monoclinic BaBi (C2/m) by GGA-PBEsol (remark: without LO-TO splitting) -> highest optical phonon frequency at Γ 116 cm-1